When ZnCdHg2Te4 (I-4) is calculated with r²SCAN+D4, the mean electron mass is 0.04 m_e.
When PbTlI3 (R-3) is calculated with HISS (remark: doubtful), the mean electron mass is 0.60 m_e.
When CuKF2 (R-3m) is calculated with r²SCAN, the mean electron mass is 1.17 m_e.
We ran GGA-PBEsol on BiYNa2Se4 (P2/m) (remark: doubtful) and found that its mean electron mass is 0.23 m_e.